First-principles data

Task: estimate the HSE06 result for Nb_Mo in free-standing monolayer 2H-MoS2 (remark: such values missed their lab check).
Answer: E(+/0) - E_VBM -0.19 eV, E_CBM - E(+/0) 2.41 eV, ε(+1/0) − E_vac -6.56 eV, E(0/-) - E_VBM 0.66 eV, E_CBM - E(0/-) 1.57 eV and ε(0/-1) − E_vac -5.72 eV

Task: estimate the r²SCAN result for a nearest-neighbor P_Si–F_C pair in 4H-SiC (lowest-energy configuration for each charge state) (remark: not checked against measurements).
Answer: E(2+/+) - E_VBM 1.58 eV, pressure dependence of the (+2/+1) level above EV, d(ET − EV)/dP 10 meV/GPa and ∂(E_CBM − ε(+2/+1))/∂P -8 meV/GPa

Q: What does r2SCAN with HSE06 band edges + a polaron self-interaction correction give for Ga on Si's site in Si2CN4 (space group Aea2) (remark: the host's gap may be too narrow; this method missed its lab check)?
A: The E(0/-) - E_VBM is 1.38 eV and the E_CBM - E(0/-) is 4.40 eV.

Task: estimate the HSE06 result for a nearest-neighbor H_i–V_S pair in cubic ZnS (lowest-energy configuration for each charge state) (remark: the pair may not be bound; not checked against measurements).
Answer: E(3+/+) - E_VBM 0.39 eV, pressure dependence of the (+3/+1) level above EV, d(ET − EV)/dP -110 meV/GPa and ∂(E_CBM − ε(+3/+1))/∂P 173 meV/GPa

Task: estimate the r2SCAN with HSE06 band edges result for the Fe_Al defect in ordered Ga0.125Al0.875N (space group Cm, #8) (ordered-alloy cell, site 2a, N coordination number 4, mean interatomic distance to these N atoms 1.90 Å) (remark: less sure for a partly filled d or f shell; the host's gap may be too narrow; this method missed its lab check).
Answer: E(+/0) - E_VBM 0.88 eV, E_CBM - E(+/0) 4.34 eV, E(0/-) - E_VBM 3.62 eV and E_CBM - E(0/-) 1.61 eV

Q: What does HSE06 give for the Ru_Ta defect in ferroelectric LiTaO3 (space group R3c, #161) (remark: less sure for a partly filled d or f shell; the host's gap is unsure)?
A: The E(+/0) - E_VBM is 1.27 eV, the E_CBM - E(+/0) is 4.21 eV, the E(0/-) - E_VBM is 2.80 eV, the E_CBM - E(0/-) is 2.69 eV, the E(-/2-) - E_VBM is 3.50 eV and the E_CBM - E(-/2-) is 1.98 eV.

Task: estimate the r2SCAN+rVV10 result for interstitial S inside the layer in free-standing monolayer WS2 (2H) under 4% biaxial tension (remark: the same atoms are lower as another defect; such values missed their lab check).
Answer: E(+/0) - E_VBM -0.16 eV, E_CBM - E(+/0) 1.18 eV and ε(+1/0) − E_vac -5.85 eV

Task: estimate the r2SCAN+rVV10 + spin-orbit coupling result for an adatom of Cl on free-standing monolayer InSe (remark: such values missed their lab check).
Answer: E(+/0) - E_VBM 1.13 eV, E_CBM - E(+/0) 0.92 eV and ε(+1/0) − E_vac -5.11 eV